Sc8PtGa2 [C2/m, monoclinic] by r²SCAN (remark: metallic, and in good metals electrons carry most of the heat) -> bulk over shear modulus 2.15, longitudinal sound speed 4.92 km/s, transverse sound speed 2.64 km/s, mean sound speed 2.95 km/s, Debye temperature 315 K, minimum lattice thermal conductivity 0.73 W/(m K)